DFT results

LaCuO2 in P63/mmc; r²SCAN; √⟨u²⟩ per Cartesian component for La at 298 K 0.092 Å; √⟨u²⟩ per Cartesian component for Cu at 298 K 0.114 Å; √⟨u²⟩ per Cartesian component for O at 298 K 0.099 Å